Computed values

reduced-density amorphous InGaZnO$_{4}$ (ρ = 4.75 g cm⁻³), O atom (neighbours Ga at 1.80 Å (which has 4 O), In at 2.11 Å (5 O), In at 2.13 Å (5 O)), pristine structure from quench run 1, 1 eV line broadening, absolute energy scale set by the measured peak of ZnO
functional: r²SCAN with a full core hole
remark: not checked against measurements; a learned potential made the glass
absolute height of the 1st of 2 peaks in the oxygen K-edge absorption spectrum: 1.03 Mb
O K-edge XAS peak cross-section (peak 2 of 2): 0.88 Mb